Calculations on a pair made of Li at the Zn position and N at the O position (Li$_{Zn}$–N$_{O}$) in InGaZnO$_4$ (No. 10) (Ga and Zn ordered in rows, charge +3, spin 1/2, on the O site with 2 Ga and 2 Zn at a mean 1.99 Å, about C1 symmetry, nucleus: Li with 2 O at 1.74 to 1.80 Å, 1 N at 1.86 Å and 1 Ga at 2.59 Å, part of the defect, 1.86 Å from the atom with the most spin) with HSE06 hybrid DFT yield a principal ⁷Li hyperfine value (smallest in size) of 18.4 MHz, a principal ⁷Li hyperfine value (middle in size) of 18.7 MHz and a principal ⁷Li hyperfine value (largest in size) of 32.5 MHz.